First-principles data

Σ = 19 (116) CSL boundary in Mo with the second atomic arrangement by LDA (Quantum ESPRESSO, on a learned potential's structure, grain ang: 14, mesh ang: 45, relaxed ang: 9) → γ_GB 2.146 J/m²
Cu Σ13(510) GB (configuration 2) by r2SCAN (VASP, on a learned potential's structure, cutoff ev: 450, mesh ang: 45) → γ_GB 1.064 J/m²
GB in Ru with boundary plane (10-12) by r2SCAN → γ_GB 1.00 J/m², excess volume per unit area 0.0906 Å